I-42d CuAlSe2(101) on I-42d MgGeP2(101), fit 2 by r²SCAN+rVV10 with dielectric-dependent hybrid r²SCAN band edges (remark: this method missed its lab check) -> valence offset (film less substrate) 0.02 eV
LiMgIrCl₆ (space group #163) by DFT (r2SCAN) -> field gradient Vzz (Ir) -0.55 ×10²¹ V/m², field gradient's asymmetry (Ir) 0.00, quadrupole coupling size (Ir) 10.9 MHz, highest NQR line (Ir) 5.44 MHz
Cd₃Al₂Si₃O₁₂ (space group #230), for T = 300 K by DFT (r2SCAN) -> frequency below which heat is carried (50%) 56 cm-1, frequency below which heat is carried (90%) 248 cm-1
hexagonal CdS(10-10)/hexagonal InN(0001)A interface by r²SCAN+rVV10 -> interface dipole -0.14 eV
GaVO₄ (space group #12), chlorine on the oxygen site (Cl_O), most favourable growth environment for this defect, position 4i, (x, y, z) = (0.14, 0, 1.0) by r²SCAN with HSE06 band edges (remark: further charges may be stable) -> formation energy with Fermi level at valence band top (charge +1) -0.68 eV
KBiHgS₃ (space group #11) by r²SCAN+rVV10 -> field gradient Vzz (Hg) 25.6 ×10²¹ V/m², field gradient's asymmetry (Hg) 0.04, quadrupole coupling size (Hg) 240 MHz, highest NQR line (Hg) 120 MHz
Rb₂AgAsS₄ (space group #2) by r²SCAN + SOC -> undoped conductivity over relaxation time (best conducting, 900 K) 0.00014 ×10¹⁸ per Ω m s, undoped conductivity over relaxation time (second, 900 K) 3.9e-05 ×10¹⁸ per Ω m s, undoped conductivity over relaxation time (third, 900 K) 1.8e-05 ×10¹⁸ per Ω m s
La₆IrPd₃ (space group #14) by DFT (r2SCAN) -> field gradient Vzz (Ir) 14.3 ×10²¹ V/m², field gradient's asymmetry (Ir) 0.27, quadrupole coupling size (Ir) 282 MHz, highest NQR line (Ir) 143 MHz